DFT results

Q: What does harmonic transition-state theory on rev-vdW-DF2 give for Ta(CH3)3Cl(a) → Ta(CH3)2Cl(a) + CH3(a) at the Al-terminated Al3Ta(110) surface (remark: this method missed its lab check on barriers)?
A: The log10 of the forward rate coefficient in s⁻¹ at 200 °C is 7.2, the log10 of the forward rate coefficient in s⁻¹ at 300 °C is 8.3, the log10 of the forward rate coefficient in s⁻¹ at 400 °C is 9.2 and the log10 of the site-normalized backward rate constant in s⁻¹ at unit coverages, 300 °C is 8.4.

Q: What does rev-vdW-DF2 give for PH on the (111) surface of copper (remark: this method missed its lab check)?
A: The reaction energy of formation from gaseous PH3 and gaseous H2 is -0.60 eV.